Q: What does PET-OMat-S+D3(BJ) (machine-learned potential) give for TiZrSr2O6 [P4/mmm] (ordered P4/mmm structure with 67% unlike-atom pairs)?
A: The energy relative to the Fm-3m order is 13.37 meV/atom.